DFT results

With r2SCAN+rVV10, we obtain for a surface Si atom (bonded to 4 Ti, and to Ge of the adsorbate; 0.1 Å above the adsorbate-free surface's top heavy atom) beside reacted GeH4 (split into GeH3 (on Si and Ti) and H (on Si and Ti)) on bare, unpassivated (001) surface of the C54 polymorph of TiSi₂ (coverage 0.64 per nm²) (remark: the thin slab distorts; the surface is metastable, as it has a lower form; other products may be lower) a minimum bond distance r_min(Si–Ti) of 2.61 Å, a longest Si–Ti bond length of 2.84 Å and a silicon–germanium bond distance to the adsorbate of 2.44 Å.